As measured, NaOH (rhombic, Cmcm) has a formation enthalpy of -425 kJ/mol, or -1.47 eV/atom (298 K). monoclinic NaOH (P21/m) was studied in PBEsol, where its formation energy equals -1.35 eV/atom. Within r²SCAN, Sn₃PtSe₈ (R3̄m) (remark: doubtful: it includes the strain energy of another functional's geometry) is found to have a formation energy of -0.45 eV/atom. Within PBEsol, Mg₂Zn (C2/c) (remark: doubtful: it includes the strain energy of another functional's geometry) is found to have a formation energy of -0.01 eV/atom. A nanosheet of Sb₆STe₈ (C2/m) (1L nanosheet) was studied in PBE+D3(BJ), where its formation energy equals -0.06 eV/atom. Within PBEsol, TaNb₃Se₁₆I₂ (I222) is found to have a formation energy of -0.60 eV/atom. Within SevenNet-0 (machine-learned potential), Mn₂CoAu (P4/mmm) (remark: not the ground state; doubtful: it relaxed to a cell whose proportions differ from the given one's by over 8%) is found to have a formation energy of 0.06 eV/atom. Ca6N2BiSb (Fm-3m) was studied in PBE, where its formation energy equals -1.06 eV/atom. Within PBE, a sheet of NbCoTe2 (P21/c) (1 layer) (remark: doubtful: it includes the strain energy of another functional's geometry) is found to have a formation energy of -0.28 eV/atom.